DFT results

* (001) triclinic C6H3B3F9K3 surface (space group P-1), F termination above F and B, from the bulk band edges: r²SCAN+rVV10 electron affinity 1.9 eV
* (100) triclinic Ta2AgF12 surface (space group P-1), F termination above 2 F, from the bulk band edges: r²SCAN+rVV10 ionization potential 9.6 eV
* β-Si3N4, O at an interstitial site next to a Si antisite on the N site: r2SCAN (remark: Si_N–O_i can rearrange into a lower defect) metastable transition level above valence band (0/-1) 1.56 eV, metastable transition level above valence band (-1/-2) 4.86 eV, metastable transition level above valence band (-2/-3) 3.56 eV
* A-type Y2O3 (space group P-3m1), Hf on Y's site: r²SCAN with HSE06 band edges unpaired electrons (charge +1) 0.00, unpaired electrons (charge 0) 1, unpaired electrons (charge -1) 0.00
* (10-10) trigonal ZnMg2O3 surface (space group P-3m1), O (out of MgO) termination above Mg (out of MgO) and ZnO, from the bulk band edges: HSE06 ionization potential 8.8 eV
* Bi12SiO20 (space group I23), interstitial O, in the growth that favours it most: r²SCAN with HSE06 band edges (remark: further charges may be stable) formation energy with Fermi level at valence band top (charge +2) 0.46 eV, formation energy with Fermi level at valence band top (charge +1) 1.58 eV, formation energy with Fermi level at valence band top (charge 0) 2.32 eV, formation energy with Fermi level at valence band top (charge -1) 3.79 eV, formation energy with Fermi level at valence band top (charge -2) 5.21 eV
* (10-14) rhombohedral GaCrB2O6 surface (space group R-3), 2 O termination above GaCrB2O2: r²SCAN+U filled surface states above valence top 0.36 eV, empty surface states below conduction bottom 0.78 eV, tensile surface stress averaged over directions 1.9 N/m
* triclinic Mo10Ag6O33 (space group P-1), Ag self-interstitial, atomic chemical potentials pinned by the products of host decomposition: r²SCAN with HSE06 band edges (remark: further charges may be stable) formation energy with Fermi level in mid gap 0.11 eV